First-principles data

Compound  Symmetry  System  Theory  Remark  Result
monoclinic HfO<sub>2</sub>  #14  C–Nb defect pair (CO–NbHf), charge +2, spin 1/2, on the O site with 3 Hf at a mean 2.08 Å, about C1 symmetry, nucleus: O with 1 Nb at 2.13 Å and 3 Hf at 2.13 to 2.33 Å, 2.76 Å from the atom with the most spin  PBEsol on HSE06 geometries  -  a<sub>iso</sub>(¹⁷O) -4.77 MHz; axial component of the ¹⁷O hyperfine tensor, (A∥ − A<sub>iso</sub>)/2 -2.93 MHz; ¹⁷O C<sub>Q</sub> 1.11 MHz; Voronoi atomic spin population ρ 0.019 electrons
theta-Al<sub>2</sub>O<sub>3</sub>  -  N–vacancy defect pair (NO–VAl), charge +3, spin 1/2, on the Al site with 4 O at a mean 1.77 Å and the O site with 3 Al at a mean 1.83 Å, about Cs symmetry, nucleus: O with 4 Al at 1.82 to 2.03 Å, 3.23 Å from the atom with the most spin  HSE06  -  a<sub>iso</sub>(¹⁷O) -2.29 MHz; axial component of the ¹⁷O hyperfine tensor, (A∥ − A<sub>iso</sub>)/2 -0.95 MHz; ¹⁷O C<sub>Q</sub> -0.96 MHz; nuclear quadrupole coupling asymmetry η 0.36; Voronoi atomic spin population ρ 0.004 electrons; spin-up minus spin-down p occupation in the atom's PAW sphere 0.003 electrons
HfZrO4  Pc  Sr on Hf's site next to a vacancy of O, polar orthorhombic phase, Hf and Zr in alternate (001) planes, charge +1, spin 1/2, on the O site with 2 Hf and 1 Zr at a mean 2.11 Å, about C1 symmetry, nucleus: O with 2 Zr at 2.07 to 2.09 Å, 1 O at 2.20 Å, 1 Sr at 2.65 Å and 1 Hf at 2.83 Å, with the most spin  PBEsol on HSE06 geometries  this charge is never the stable one  a<sub>iso</sub>(¹⁷O) -32.9 MHz; axial component of the ¹⁷O hyperfine tensor, (A∥ − A<sub>iso</sub>)/2 -63.9 MHz; ¹⁷O C<sub>Q</sub> -6.71 MHz; Voronoi atomic spin population ρ 0.420 electrons